Computed values

Sc10Ga3Sb3 [P-62m, hexagonal] | DFT-r2SCAN | D(EF) 0.56 per eV per atom
Mg6Rh5Ag [Cmmm] | DFT-r2SCAN | D(EF) 0.39 per eV per atom